Relaxed structures from a DFT study of an O vacancy near the interface of orthorhombic Hf0.5Zr0.5O2(100) on amorphous Al2O3

They can include metastable forms and reference structures, such as a clean host or a free molecule. Learned potentials proposed many of the starting structures, and made any amorphous part.

A periodic cell (Al54Hf25O180Zr25, charge +1, net moment 1 μB), relaxed in r2SCAN:
284
Lattice="11.3069 0 0 0.0483 11.343 0 0 0 24.4208" pbc="T T T"
O 6.215 1.586 0.064
O 3.584 8.191 0.129
O 7.478 8.734 0.135
O 4.49 10.805 0.085
O 1.367 3.41 0.152
O 4.697 4.488 0.227
O 8.602 6.134 0.155
O 10.074 10.072 0.402
O 11.127 6.482 0.507
O 9.068 2.204 0.556
O 1.79 10.956 0.573
Zr 6.47 11.079 0.912
Zr 4.125 6.372 1.043
Zr 1.905 1.657 1.135
Zr 8.857 4.263 1.135
Zr 11.109 8.301 1.312
Hf 5.549 3.02 1.441
Hf 1.067 5.073 1.385
Hf 3.305 9.789 1.423
Hf 9.899 0.617 1.549
Hf 7.521 7.236 1.501
O 3.783 1.816 1.791
O 8.186 10.964 1.976
O 10.637 4.168 2.132
O 5.869 6.261 2.258
O 9.397 7.934 2.392
O 5.115 10.198 2.44
O 0.42 1.146 2.508
O 7.301 3.419 2.539
O 2.763 5.652 2.528
O 6.067 1.217 2.691
O 3.688 8.096 2.74
O 1.618 3.402 2.764
O 8.328 5.688 2.788
O 10.629 10.223 2.849
O 0.362 6.663 2.985
O 7.092 8.558 3.121
O 2.648 10.91 3.102
O 9.407 1.77 3.228
O 4.872 3.954 3.182
Zr 4.361 0.633 3.72
Zr 8.808 9.67 3.705
Zr 11.142 2.908 3.794
Zr 6.57 5.137 3.861
Zr 2.117 7.388 3.887
Hf 9.866 6.381 4.046
Hf 7.562 1.847 4.071
Hf 3.081 4.062 4.103
Hf 5.312 8.641 4.082
Hf 0.821 10.932 4.105
O 3.17 2.011 4.602
O 0.99 8.899 4.577
O 7.729 11.127 4.623
O 10.024 4.376 4.672
O 5.411 6.614 4.694
O 0.143 1.3 5.146
O 2.424 5.799 5.13
O 9.232 8.097 5.07
O 4.687 10.38 5.102
O 6.938 3.54 5.176
O 5.801 1.302 5.363
O 1.318 3.553 5.404
O 8.094 5.849 5.367
O 3.567 8.112 5.42
O 10.38 10.378 5.421
O 11.194 6.591 5.735
O 8.842 2.036 5.828
O 4.353 4.279 5.824
O 6.619 8.849 5.787
O 2.097 11.093 5.833
Zr 1.952 1.795 6.424
Zr 8.742 4.097 6.42
Zr 4.243 6.353 6.444
Zr 11.011 8.642 6.395
Zr 6.512 10.903 6.392
Hf 9.981 0.624 6.729
Hf 0.955 5.142 6.735
Hf 7.77 7.433 6.713
Hf 5.502 2.873 6.752
Hf 3.264 9.703 6.751
O 6.098 6.259 7.245
O 3.792 1.717 7.294
O 10.582 3.991 7.3
O 1.54 8.584 7.271
O 8.321 10.818 7.298
O 0.46 1.111 7.745
O 2.726 5.657 7.711
O 9.539 7.955 7.741
O 7.267 3.416 7.771
O 5.056 10.202 7.796
O 6.154 1.155 8.038
O 8.46 5.682 7.989
O 3.903 7.957 8.019
O 10.654 10.209 8.03
O 1.611 3.392 8.061
O 0.371 6.3 8.432
O 7.171 8.513 8.448
O 9.404 1.766 8.485
O 4.897 3.993 8.48
O 2.69 10.806 8.501
Zr 6.636 5.165 9.031
Zr 2.124 7.389 9.021
Zr 4.397 0.582 9.061
Zr 11.11 2.866 9.072
Zr 8.85 9.721 9.092
Hf 0.827 10.828 9.306
Hf 7.611 1.86 9.431
Hf 3.104 4.007 9.379
Hf 9.891 6.396 9.362
Hf 5.394 8.584 9.416
O 5.377 6.542 9.825
O 3.192 1.968 9.937
O 0.934 8.815 9.908
O 10.067 4.373 9.996
O 7.717 11.181 9.97
O 2.442 5.735 10.247
O 0.192 1.196 10.32
O 7.011 3.593 10.368
O 9.311 8.119 10.415
O 4.747 10.335 10.515
O 8.068 5.897 10.556
O 10.308 10.445 10.638
O 5.74 1.355 10.724
O 1.311 3.483 10.738
O 3.528 8.067 10.674
O 6.803 8.905 11.004
O 8.892 2.027 11.17
O 4.362 4.235 11.219
O 11.132 6.612 11.18
O 2.108 10.917 11.194
Zr 1.881 1.556 11.554
Zr 8.627 4.175 11.677
Zr 4.109 6.282 11.65
Zr 11.071 8.767 11.66
Zr 6.522 10.873 11.719
Hf 0.808 5.061 11.908
Hf 7.893 7.434 11.974
Hf 3.395 9.547 12.123
Hf 10.01 0.624 12.187
Hf 5.34 2.751 12.227
O 5.917 6.858 12.339
O 10.458 4.128 12.667
O 2.362 5.933 12.746
O 8.449 10.69 12.715
O 3.432 1.979 12.771
O 1.514 8.545 12.795
O 0.387 1.645 12.954
O 7.098 3.41 12.985
O 8.329 5.729 13.116
O 9.689 8.1 13.141
O 11.122 10.37 13.124
O 6.125 0.936 13.23
O 5.21 9.808 13.184
O 3.821 7.719 13.443
O 7.396 8.278 13.842
O 9.415 1.988 13.923
O 1.372 3.877 13.926
Al 5.634 7.819 13.896
O 2.872 10.463 13.904
Al 10.964 2.987 13.964
O 4.42 3.827 14.12
Al 2.114 7.176 14.06
Al 8.683 9.528 14.097
Al 2.904 2.915 14.195
Al 1.203 9.936 14.208
Al 7.907 2.748 14.388
O 0.321 6.381 14.467
Al 7.688 5.772 14.763
O 5.935 6.108 14.791
Al 10.196 7.375 14.755
Al 6.407 0.357 14.863
Al 4.217 9.969 15.013
Al 4.484 5.193 15.197
O 1.582 8.441 15.298
O 7.794 10.583 15.279
O 8.077 4.168 15.437
Al 0.97 4.974 15.412
O 2.766 5.834 15.366
O 10.043 9.075 15.417
O 6.975 1.848 15.53
O 5.276 8.548 15.491
O 2.384 2.109 15.567
O 10.802 3.889 15.597
O 0.779 10.997 15.649
O 8.937 6.62 15.749
O 5.069 11.338 15.817
Al 1.683 0.911 16.518
O 3.235 9.955 16.529
Al 11.024 9.983 16.607
Al 9.368 4.024 16.663
O 4.459 4.892 16.948
Al 6.126 8.165 16.996
Al 2.214 8.653 16.959
Al 8.222 10.326 16.976
Al 7.323 2.009 17.224
O 1.17 5.241 17.23
O 9.076 2.358 17.267
O 7.864 8.651 17.338
O 6.655 6.476 17.419
Al 2.931 5.67 17.47
O 9.826 10.931 17.465
Al 4.346 11.008 17.499
Al 8.561 6.905 17.688
O 7.32 0.315 17.785
O 0.493 1.417 17.751
O 3.094 7.393 17.776
O 0.724 9.184 17.83
O 2.8 0.641 17.879
Al 5.948 4.879 17.908
O 5.34 9.427 17.922
O 6.443 3.223 17.991
O 8.964 5.095 18.004
Al 10.133 1.247 18.163
O 10.337 7.159 18.272
Al 0.225 5.86 18.61
O 5.065 0.279 19.02
Al 1.65 1.091 19.19
O 3.103 5.353 19.296
Al 0.048 8.347 19.325
Al 6.902 0.096 19.494
O 1.217 7.008 19.509
Al 4.983 9.244 19.606
O 5.849 4.982 19.668
O 7.977 6.838 19.722
O 10.164 2.083 19.764
O 1.653 2.843 19.759
O 10.839 4.728 19.774
Al 3.058 7.252 19.758
O 3.207 9.219 19.849
O 4.978 7.504 19.874
Al 9.028 5.141 19.959
O 0.532 11.192 19.995
O 8.72 0.145 20.131
O 9.834 8.918 20.146
Al 3.035 3.884 20.231
O 4.432 2.84 20.279
O 8.114 3.696 20.32
Al 6.301 6.494 20.341
Al 4.449 1.091 20.44
O 6.78 1.633 20.38
Al 0.05 3.186 20.405
Al 6.257 3.389 20.388
O 6.413 9.995 20.36
O 2.766 0.558 20.543
Al 8.576 1.961 20.658
Al 10.243 10.605 20.681
Al 2.045 10.251 20.765
O 0.828 8.942 21.013
Al 8.905 7.713 21.144
O 9.306 5.999 21.567
O 3.042 7.171 21.814
O 2.502 4.285 21.933
O 5.019 0.307 21.965
O 0.18 2.749 22.12
O 6.415 6.282 22.079
O 7.742 8.722 22.062
Al 6.342 10.293 22.102
O 6.158 3.553 22.227
O 8.703 2.082 22.436
O 0.46 6.353 22.447
O 2.768 10.103 22.447
O 10.319 10.557 22.437
Al 0.28 8.114 22.451
Al 2.12 5.895 22.624
O 5.289 8.914 22.584
Al 3.586 8.555 22.805
Al 1.765 2.968 22.9
O 9.865 7.993 22.9
Al 3.648 0.156 23.079
Al 6.58 7.793 23.12
Al 7.187 2.514 23.293
Al 10.045 6.016 23.285
O 2.71 1.594 23.403
Al 10.169 2.473 23.442
Al 6.038 4.997 23.379
Al 8.864 9.585 23.418
O 7.453 10.887 23.38
O 10.047 4.242 23.789
Al 0.25 10.658 23.848
O 0.818 8.901 23.917
O 11.165 1.086 24.235
O 5.903 6.689 24.334
O 7.112 3.948 24.417
O 2.411 5.831 24.359

A periodic cell (Al54Hf25O180Zr25, charge +2), relaxed in r2SCAN:
284
Lattice="11.3069 0 0 0.0483 11.343 0 0 0 24.4208" pbc="T T T"
O 7.094 3.93 0
O 4.531 10.818 0.048
O 6.256 1.556 0.068
O 1.338 3.42 0.142
O 3.616 8.206 0.13
O 4.685 4.489 0.239
O 8.527 6.138 0.157
O 7.4 8.791 0.179
O 10.06 10.138 0.409
O 11.073 6.285 0.464
O 9.108 2.232 0.572
O 1.834 10.988 0.568
Zr 6.509 11.038 0.907
Zr 4.105 6.366 1.04
Zr 1.915 1.679 1.14
Zr 8.856 4.281 1.121
Zr 10.868 8.147 1.072
Hf 5.567 2.994 1.436
Hf 1.095 5.045 1.402
Hf 3.363 9.834 1.39
Hf 7.44 7.246 1.508
Hf 9.914 0.632 1.561
O 3.793 1.813 1.778
O 8.198 10.986 1.994
O 10.627 4.244 2.186
O 5.785 6.346 2.306
O 9.325 7.949 2.331
O 5.129 10.175 2.415
O 0.424 1.159 2.503
O 7.311 3.422 2.532
O 2.765 5.641 2.559
O 6.065 1.211 2.699
O 3.514 8.153 2.738
O 1.62 3.39 2.756
O 8.286 5.71 2.78
O 0.391 6.865 2.82
O 10.64 10.225 2.849
O 7.08 8.575 3.136
O 2.646 10.918 3.072
O 9.415 1.788 3.239
O 4.889 3.953 3.168
Zr 4.364 0.618 3.728
Zr 8.821 9.679 3.707
Zr 11.143 2.906 3.811
Zr 6.563 5.126 3.869
Hf 9.877 6.366 4.007
Zr 2.078 7.34 3.98
Hf 7.567 1.841 4.073
Hf 3.107 4.038 4.107
Hf 5.293 8.603 4.078
Hf 0.826 10.942 4.101
O 3.182 1.999 4.594
O 1.033 8.934 4.574
O 7.75 11.131 4.628
O 10.048 4.397 4.685
O 5.42 6.6 4.722
O 9.272 8.072 5.023
O 0.143 1.297 5.149
O 4.689 10.353 5.08
O 6.946 3.539 5.173
O 2.464 5.755 5.16
O 5.806 1.287 5.366
O 1.327 3.538 5.397
O 8.121 5.848 5.351
O 3.576 8.081 5.44
O 10.383 10.37 5.42
O 11.312 6.605 5.609
O 8.852 2.041 5.827
O 4.377 4.257 5.817
O 6.623 8.837 5.766
O 2.116 11.1 5.826
Zr 1.958 1.784 6.433
Zr 8.746 4.093 6.427
Zr 11.022 8.64 6.38
Zr 6.516 10.886 6.39
Zr 4.258 6.329 6.474
Hf 9.98 0.619 6.732
Hf 0.968 5.124 6.738
Hf 7.77 7.423 6.704
Hf 3.263 9.694 6.749
Hf 5.512 2.855 6.763
O 6.119 6.244 7.247
O 3.798 1.711 7.294
O 10.589 3.992 7.295
O 1.544 8.578 7.263
O 8.323 10.811 7.294
O 0.463 1.101 7.742
O 2.73 5.638 7.722
O 9.547 7.94 7.702
O 7.275 3.404 7.774
O 5.056 10.189 7.785
O 6.158 1.141 8.041
O 8.467 5.672 7.986
O 3.906 7.942 8.024
O 10.657 10.197 8.025
O 1.613 3.384 8.058
O 0.365 6.308 8.391
O 7.176 8.505 8.435
O 9.408 1.757 8.482
O 4.901 3.991 8.474
O 2.692 10.795 8.495
Zr 6.645 5.151 9.038
Zr 2.127 7.379 9.022
Zr 4.4 0.568 9.063
Zr 11.115 2.852 9.076
Zr 8.852 9.711 9.089
Hf 0.829 10.816 9.304
Hf 7.616 1.847 9.435
Hf 3.11 3.994 9.384
Hf 9.898 6.381 9.357
Hf 5.401 8.571 9.417
O 5.383 6.53 9.82
O 3.196 1.954 9.934
O 0.937 8.804 9.901
O 10.076 4.364 9.992
O 7.725 11.169 9.969
O 2.437 5.724 10.245
O 0.196 1.185 10.316
O 7.014 3.579 10.371
O 9.317 8.104 10.398
O 4.751 10.32 10.51
O 8.076 5.883 10.555
O 10.311 10.432 10.635
O 5.745 1.34 10.725
O 1.316 3.469 10.738
O 3.53 8.054 10.671
O 6.812 8.895 10.996
O 8.898 2.016 11.168
O 4.364 4.224 11.214
O 11.142 6.599 11.166
O 2.11 10.902 11.19
Zr 1.882 1.542 11.554
Zr 4.111 6.271 11.648
Zr 8.632 4.16 11.68
Zr 11.075 8.755 11.654
Zr 6.525 10.862 11.72
Hf 0.812 5.048 11.906
Hf 7.895 7.421 11.968
Hf 3.397 9.534 12.121
Hf 10.011 0.609 12.19
Hf 5.341 2.74 12.229
O 5.92 6.851 12.33
O 10.463 4.114 12.666
O 2.368 5.914 12.748
O 8.448 10.678 12.717
O 3.436 1.96 12.767
O 1.515 8.531 12.791
O 0.388 1.629 12.953
O 7.1 3.399 12.987
O 8.334 5.717 13.114
O 9.689 8.087 13.13
O 11.122 10.355 13.124
O 6.129 0.926 13.233
O 5.214 9.797 13.183
O 3.822 7.706 13.434
O 7.398 8.259 13.844
O 9.415 1.976 13.923
O 1.377 3.855 13.933
Al 5.633 7.807 13.889
O 2.874 10.449 13.904
Al 10.967 2.971 13.963
O 4.421 3.807 14.115
Al 2.116 7.162 14.055
Al 8.682 9.514 14.096
Al 2.907 2.89 14.196
Al 1.204 9.922 14.205
Al 7.904 2.729 14.389
O 0.323 6.366 14.458
Al 10.197 7.358 14.737
Al 7.68 5.753 14.754
O 5.927 6.091 14.774
Al 6.407 0.342 14.864
Al 4.216 9.957 15.014
Al 4.48 5.175 15.187
O 1.585 8.426 15.294
O 7.793 10.567 15.284
O 8.07 4.152 15.438
Al 0.97 4.961 15.409
O 2.764 5.821 15.368
O 10.041 9.053 15.415
O 6.975 1.829 15.539
O 5.266 8.53 15.487
O 2.403 2.071 15.565
O 10.803 3.876 15.595
O 8.944 6.596 15.741
O 0.781 10.976 15.653
O 5.075 11.318 15.827
Al 1.709 0.875 16.521
O 3.227 9.953 16.534
Al 11.019 9.966 16.604
Al 9.369 4.005 16.654
O 4.455 4.865 16.938
Al 6.121 8.138 16.985
Al 2.212 8.64 16.953
Al 8.216 10.306 16.979
Al 7.328 1.985 17.231
O 1.164 5.236 17.232
O 9.08 2.339 17.257
O 7.864 8.624 17.331
O 6.655 6.441 17.372
Al 2.931 5.661 17.459
O 9.823 10.915 17.468
Al 4.356 10.98 17.505
Al 8.556 6.872 17.63
O 0.512 1.39 17.75
O 7.319 0.292 17.809
O 3.099 7.385 17.769
O 0.716 9.16 17.828
O 2.83 0.64 17.897
Al 5.946 4.851 17.887
O 5.354 9.403 17.919
O 6.457 3.2 18.012
O 8.968 5.074 18.001
Al 10.148 1.236 18.143
O 10.312 7.133 18.321
Al 0.233 5.849 18.621
O 5.063 0.178 19.08
Al 1.658 1.086 19.192
O 3.102 5.35 19.289
Al 0.06 8.334 19.334
Al 6.934 0.07 19.526
O 1.227 7.004 19.508
O 5.818 4.959 19.649
Al 4.995 9.276 19.61
O 10.156 2.083 19.744
O 7.889 6.814 19.655
Al 3.064 7.257 19.744
O 1.652 2.838 19.757
O 10.84 4.729 19.798
O 3.207 9.225 19.846
Al 9.042 5.152 19.944
O 4.966 7.52 19.868
O 0.537 11.188 20.003
O 9.834 8.939 20.124
O 8.734 0.137 20.181
Al 3.03 3.889 20.23
O 4.423 2.83 20.271
Al 6.234 6.461 20.339
Al 4.431 1.087 20.434
O 6.797 1.634 20.359
Al 0.048 3.174 20.398
Al 6.254 3.38 20.377
O 8.125 3.726 20.366
O 6.476 9.951 20.401
O 2.754 0.558 20.564
Al 8.583 1.968 20.66
Al 10.265 10.607 20.693
Al 2.046 10.241 20.772
Al 8.783 7.744 20.899
O 0.82 8.933 21.03
O 9.338 6.174 21.524
O 3.063 7.171 21.816
O 2.471 4.31 21.928
O 5.014 0.328 21.962
O 0.17 2.742 22.113
O 6.405 6.264 22.07
O 7.886 8.623 22.124
Al 6.307 10.342 22.122
O 6.145 3.539 22.223
O 8.698 2.048 22.44
O 0.435 6.438 22.442
O 2.792 10.095 22.447
O 10.391 10.423 22.447
Al 0.238 8.198 22.516
Al 2.085 5.932 22.614
O 5.336 8.903 22.567
Al 3.625 8.549 22.797
Al 1.752 2.98 22.89
Al 3.635 0.175 23.073
Al 6.615 7.771 23.117
Al 7.183 2.506 23.283
Al 10.017 6.027 23.273
O 7.482 10.877 23.343
O 2.716 1.62 23.401
Al 10.16 2.475 23.434
Al 6.025 4.983 23.381
O 9.954 7.995 23.419
Al 8.865 9.581 23.452
O 9.95 4.244 23.707
Al 0.284 10.671 23.899
O 0.903 8.918 24.003
O 11.174 1.089 24.22
O 5.898 6.679 24.332
O 2.382 5.859 24.362

A periodic cell (Al54Hf25O180Zr25, charge -1, net moment 1 μB), relaxed in r2SCAN:
284
Lattice="11.3069 0 0 0.0483 11.343 0 0 0 24.4208" pbc="T T T"
O 6.195 1.598 0.087
O 7.108 3.972 0.061
O 3.599 8.21 0.091
O 7.51 8.695 0.116
O 4.478 10.78 0.097
O 1.389 3.423 0.163
O 4.688 4.478 0.225
O 8.607 6.122 0.151
O 10.084 10.094 0.395
O 8.95 2.171 0.463
O 11.115 6.441 0.493
O 1.794 10.986 0.538
Zr 6.411 11.102 0.943
Zr 8.874 4.26 1.149
Zr 4.096 6.416 1.056
Zr 1.899 1.672 1.15
Hf 1.084 5.121 1.403
Zr 11.232 8.284 1.366
Hf 9.862 0.605 1.532
Hf 5.533 3.052 1.453
Hf 7.546 7.216 1.506
Hf 3.22 9.735 1.467
O 3.788 1.827 1.796
O 8.155 10.939 1.964
O 10.66 4.053 2.068
O 5.916 6.168 2.221
O 9.441 7.914 2.447
O 0.396 1.122 2.475
O 2.836 5.567 2.55
O 5.084 10.215 2.47
O 7.312 3.409 2.559
O 6.074 1.213 2.692
O 3.839 8.034 2.691
O 1.626 3.368 2.783
O 8.357 5.665 2.787
O 10.553 10.262 2.857
O 0.329 6.482 3.052
O 7.08 8.534 3.107
O 2.664 10.97 3.113
O 9.382 1.759 3.2
O 4.887 3.906 3.24
Zr 4.36 0.652 3.711
Zr 2.087 7.437 3.677
Zr 8.79 9.652 3.702
Zr 11.142 2.874 3.772
Zr 6.572 5.125 3.855
Hf 7.555 1.849 4.067
Hf 3.061 4.082 4.115
Hf 9.848 6.389 4.07
Hf 5.305 8.665 4.083
Hf 0.817 10.829 4.06
O 3.175 2.013 4.633
O 9.995 4.336 4.648
O 0.908 8.834 4.647
O 7.708 11.119 4.625
O 5.426 6.619 4.683
O 0.15 1.252 5.113
O 2.391 5.815 5.139
O 9.189 8.099 5.111
O 4.687 10.403 5.124
O 6.942 3.532 5.193
O 5.803 1.311 5.37
O 1.296 3.536 5.405
O 8.081 5.836 5.375
O 3.562 8.139 5.369
O 10.349 10.358 5.432
O 8.849 2.019 5.824
O 4.348 4.292 5.844
O 11.097 6.55 5.813
O 6.609 8.85 5.805
O 2.081 11.056 5.83
Zr 1.946 1.765 6.385
Zr 8.752 4.086 6.4
Zr 4.206 6.374 6.386
Zr 11.005 8.621 6.398
Zr 6.507 10.905 6.384
Hf 9.989 0.605 6.704
Hf 5.495 2.877 6.741
Hf 0.969 5.145 6.706
Hf 7.754 7.422 6.71
Hf 3.264 9.687 6.732
O 6.071 6.251 7.248
O 3.787 1.702 7.295
O 10.583 3.974 7.298
O 1.54 8.569 7.294
O 8.318 10.811 7.309
O 0.454 1.099 7.738
O 2.736 5.65 7.726
O 7.265 3.405 7.772
O 9.516 7.944 7.776
O 5.052 10.194 7.807
O 6.153 1.147 8.036
O 8.451 5.667 7.989
O 3.902 7.95 8.005
O 10.654 10.193 8.033
O 1.615 3.379 8.051
O 9.402 1.755 8.487
O 4.899 3.964 8.5
O 0.376 6.285 8.452
O 7.16 8.505 8.461
O 2.687 10.801 8.505
Zr 4.39 0.581 9.04
Zr 11.108 2.861 9.044
Zr 6.62 5.16 9.01
Zr 2.122 7.38 9.009
Zr 8.848 9.711 9.077
Hf 9.883 6.393 9.347
Hf 0.825 10.818 9.293
Hf 7.607 1.857 9.413
Hf 3.091 4.01 9.356
Hf 5.381 8.58 9.403
O 5.365 6.535 9.832
O 3.192 1.967 9.937
O 0.933 8.808 9.918
O 10.061 4.364 9.995
O 7.713 11.175 9.971
O 0.192 1.185 10.317
O 2.437 5.726 10.256
O 7.006 3.584 10.37
O 9.304 8.112 10.426
O 4.742 10.329 10.523
O 8.059 5.89 10.552
O 10.304 10.436 10.634
O 5.736 1.348 10.715
O 1.306 3.476 10.725
O 3.521 8.063 10.675
O 6.785 8.892 11.014
O 8.888 2.02 11.173
O 4.358 4.232 11.232
O 11.123 6.606 11.187
O 2.11 10.909 11.202
Zr 1.887 1.553 11.535
Zr 4.106 6.274 11.646
Zr 8.63 4.168 11.659
Zr 11.067 8.758 11.651
Zr 6.525 10.865 11.702
Hf 0.809 5.055 11.893
Hf 7.887 7.422 11.967
Hf 3.399 9.543 12.12
Hf 10.019 0.618 12.168
Hf 5.347 2.742 12.207
O 5.914 6.838 12.35
O 10.46 4.12 12.666
O 2.353 5.932 12.746
O 8.452 10.683 12.707
O 3.434 1.973 12.767
O 1.511 8.538 12.802
O 0.397 1.638 12.945
O 7.1 3.401 12.983
O 8.332 5.718 13.115
O 9.684 8.088 13.139
O 11.119 10.361 13.121
O 6.12 0.924 13.214
O 5.209 9.8 13.204
O 3.823 7.71 13.449
O 7.393 8.269 13.836
O 9.431 1.972 13.916
O 1.375 3.875 13.917
Al 5.637 7.806 13.9
O 2.872 10.453 13.906
Al 10.974 2.977 13.956
O 4.418 3.81 14.138
Al 2.114 7.169 14.06
Al 8.687 9.514 14.081
Al 2.901 2.903 14.19
Al 1.203 9.923 14.199
Al 7.925 2.733 14.37
O 0.317 6.373 14.481
Al 10.185 7.36 14.75
Al 6.408 0.335 14.842
Al 7.695 5.741 14.763
O 5.943 6.086 14.802
Al 4.223 9.957 15.009
Al 4.485 5.179 15.205
O 1.588 8.433 15.301
O 7.789 10.556 15.265
O 8.113 4.141 15.432
Al 0.974 4.963 15.411
O 2.767 5.826 15.365
O 10.046 9.057 15.409
O 7.003 1.817 15.5
O 5.277 8.528 15.502
O 2.348 2.107 15.558
O 10.818 3.862 15.603
O 0.776 10.983 15.64
O 8.925 6.613 15.746
O 5.071 11.333 15.808
Al 1.651 0.909 16.516
O 3.245 9.947 16.53
Al 11.023 9.968 16.598
Al 9.386 3.976 16.681
O 4.451 4.893 16.958
Al 6.118 8.149 17.012
Al 2.22 8.651 16.959
Al 8.215 10.303 16.961
Al 7.332 1.99 17.195
O 1.173 5.24 17.23
O 9.082 2.318 17.303
O 7.857 8.632 17.336
O 6.653 6.459 17.436
O 9.815 10.897 17.445
Al 2.93 5.674 17.477
Al 4.345 11.013 17.497
O 7.295 0.294 17.747
Al 8.564 6.889 17.688
O 0.459 1.38 17.759
O 3.11 7.395 17.772
O 0.732 9.187 17.825
O 2.792 0.648 17.858
O 6.448 3.227 17.896
Al 5.941 4.862 17.92
O 5.349 9.433 17.93
O 9.006 5.085 17.999
Al 10.102 1.181 18.248
O 10.34 7.172 18.259
Al 0.222 5.871 18.599
O 5.062 0.307 19.012
Al 1.642 1.097 19.176
O 3.119 5.358 19.298
Al 0.051 8.354 19.324
Al 6.899 0.12 19.462
O 1.228 7.018 19.486
Al 5.01 9.24 19.62
O 1.679 2.858 19.729
O 5.861 4.95 19.685
O 7.995 6.821 19.722
O 10.206 2.139 19.783
O 10.864 4.758 19.789
Al 3.071 7.256 19.768
O 3.229 9.22 19.847
O 5.008 7.496 19.862
O 8.8 0.196 19.986
Al 9.05 5.153 19.975
O 0.53 11.19 19.977
O 9.832 8.923 20.138
Al 3.059 3.889 20.236
O 4.454 2.84 20.33
O 8.121 3.716 20.315
O 6.82 1.641 20.357
Al 0.095 3.222 20.418
Al 6.319 6.472 20.35
O 6.441 10.028 20.351
O 2.757 0.56 20.514
Al 4.439 1.086 20.453
Al 6.278 3.389 20.492
Al 8.606 1.996 20.634
Al 10.255 10.604 20.675
Al 2.053 10.254 20.759
O 0.831 8.945 21.002
Al 8.923 7.716 21.168
O 9.317 5.999 21.58
O 3.05 7.183 21.785
O 2.516 4.301 21.918
O 5.007 0.296 21.962
O 7.736 8.717 22.048
O 0.227 2.77 22.122
O 6.418 6.26 22.084
Al 6.346 10.299 22.109
O 6.242 3.52 22.297
O 8.748 2.064 22.395
O 0.474 6.366 22.432
O 2.776 10.113 22.426
O 10.323 10.576 22.423
Al 0.286 8.125 22.457
O 5.296 8.906 22.541
Al 2.133 5.91 22.619
Al 3.594 8.568 22.793
Al 1.801 2.996 22.924
O 9.869 8.007 22.874
Al 3.649 0.152 23.114
Al 6.582 7.786 23.12
Al 10.063 6.013 23.313
O 2.735 1.609 23.389
Al 7.319 2.494 23.424
Al 10.192 2.471 23.416
Al 6.04 4.984 23.422
Al 8.863 9.579 23.449
O 7.45 10.883 23.387
O 10.025 4.224 23.766
O 0.828 8.912 23.911
Al 0.248 10.671 23.86
O 11.147 1.111 24.235
O 2.439 5.814 24.333
O 5.889 6.698 24.333
